DFT results

Within r²SCAN+rVV10, a full inhibitor layer of butanethiol (bound by BuSH → C4H9S* + ½ H2) on clean (0001) facet of Ru (5.7 molecules per nm² in a 1.57 nm² surface cell) (remark: this method missed its lab check on layers' densities and losses) is found to have an average ΔE of reaction per molecule of -2.42 eV and a re-adsorption reaction energy of the least strongly bound molecule of -2.11 eV.

A full inhibitor layer of butanethiol (bound by BuSH + OH* → C4H9S* + H2O) on hydroxylated m-ZrO$_{2}$($\bar{1}$11) with 4.5 bridging OH/nm² (3.0 molecules per nm² in a 1.33 nm² surface cell) was studied in ωB97M-V//r²SCAN+rVV10 (remark: r2SCAN+rVV10 missed its lab check on layers' densities and losses), where its average ΔE of reaction per molecule equals -0.29 eV and its re-adsorption reaction energy of the least strongly bound molecule equals -0.06 eV.

Within r²SCAN+rVV10, a full inhibitor layer of trimethylamine (bound by NMe3 → C3H8N* + ½ H2) on clean (110) facet of Mo (3.3 molecules per nm² in a 1.54 nm² surface cell) (remark: this method missed its lab check on layers' densities and losses; its electronic state is in doubt) is found to have an average ΔE of reaction per molecule of -1.06 eV and a re-adsorption reaction energy of the least strongly bound molecule of -0.71 eV.

A full inhibitor layer of butylamine (bound by BuNH2 → C4H10N* + ½ H2) on clean TiN(100) surface (5.6 molecules per nm² in a 1.78 nm² surface cell) was studied in r²SCAN+rVV10 (remark: this method missed its lab check on layers' densities and losses), where its average ΔE of reaction per molecule equals -0.99 eV and its re-adsorption reaction energy of the least strongly bound molecule equals -1.20 eV.

Within RPBE//r²SCAN+rVV10, a full inhibitor layer of bis(dimethylamino)dimethylsilane (bound by SiMe2(NMe2)2 → SiC4H12N* + C2H6N*) on clean (110) facet of W (1.3 molecules per nm² in a 1.48 nm² surface cell) (remark: r2SCAN+rVV10 missed its lab check on layers' densities and losses) is found to have an average ΔE of reaction per molecule of -0.36 eV and a re-adsorption reaction energy of the least strongly bound molecule of 0.07 eV.

Within r²SCAN+rVV10, a full inhibitor layer of acetylacetone (enol) (bound by Hacac → C5H7O2* + ½ H2) on bare Co(0001) (1.47 nm² cell, 2.7 molecules per nm²) (remark: this method missed its lab check on layers' densities and losses) is found to have an average ΔE of reaction per molecule of -1.44 eV and a re-adsorption reaction energy of the least strongly bound molecule of -1.10 eV.

Within rev-vdW-DF2//r²SCAN+rVV10, a full inhibitor layer of butylphosphonic acid (bound by BuPO3H2 → PC4H10O3* + H*) on Co native oxide surface model: wurtzite CoO(0001), 5.7 OH/nm², all bridging (2.8 molecules per nm² in a 1.40 nm² surface cell) (remark: r2SCAN+rVV10 missed its lab check on layers' densities and losses; some protons have moved; this method nearly closes the oxide's gap) is found to have an average ΔE of reaction per molecule of -2.78 eV.

A full inhibitor layer of butanethiol (bound by BuSH + OH* → C4H9S* + H2O) on amorphous HfO2 with 6.7 OH per nm² (1.19 nm² cell, 3.3 molecules per nm²) was studied in r²SCAN+rVV10 (remark: this method missed its lab check on layers' densities and losses; one patch of a glass that a learned potential made), where its average ΔE of reaction per molecule equals -0.12 eV and its re-adsorption reaction energy of the least strongly bound molecule equals -0.09 eV.

Within r²SCAN+rVV10, a full inhibitor layer of ethanol (bound by EtOH + OH* → C2H5O* + H2O) on Cu2O(100) with 5.6 bridging OH per nm² (a model of copper's native oxide) (1.43 nm² cell, 5.6 molecules per nm²) (remark: this method missed its lab check on layers' densities and losses) is found to have an average ΔE of reaction per molecule of -0.20 eV and a re-adsorption reaction energy of the least strongly bound molecule of -0.21 eV.

Within r²SCAN+rVV10, a full inhibitor layer of bis(dimethylamino)dimethylsilane (bound by SiMe2(NMe2)2 + H* → SiC4H12N* + C2H7N) on amorphous Al2O3 with 7.2 OH per nm² (1.11 nm² cell, 1.8 molecules per nm²) (remark: this method missed its lab check on layers' densities and losses; one patch of a glass that a learned potential made; the full layer is bonded otherwise than a lone molecule; the slab has a lower form) is found to have an average ΔE of reaction per molecule of -1.32 eV and a re-adsorption reaction energy of the least strongly bound molecule of -1.27 eV.

A full inhibitor layer of ethanol (bound by EtOH → C2H5O* + H*, opening a bond of the surface) on methylated amorphous SiO$_{2}$ with 2.8 Si-CH$_{3}$/nm² and 1.4 OH/nm² (model of SiOCH) (3.4 molecules per nm² in a 1.45 nm² surface cell) was studied in rev-vdW-DF2//r²SCAN+rVV10 (remark: r2SCAN+rVV10 missed its lab check on layers' densities and losses; one patch of a glass that a learned potential made; sensitive to the site; the slab may have a lower form; this layer may not form), where its average ΔE of reaction per molecule equals -0.78 eV and its re-adsorption reaction energy of the least strongly bound molecule equals -0.74 eV.

Within HSE06-D3(BJ)//r²SCAN+rVV10, a full inhibitor layer of aniline (bound by aniline → C6H6N* + H*, opening a bond of the surface) on 2×1 reconstruction of Si(100) with one OH and one H coadsorbed on each dimer and OH at the same end of every dimer in a row (2.5 molecules per nm² in a 1.18 nm² surface cell) (remark: r2SCAN+rVV10 missed its lab check on layers' densities and losses; this layer may not form) is found to have an average ΔE of reaction per molecule of -0.85 eV and a re-adsorption reaction energy of the least strongly bound molecule of -0.71 eV.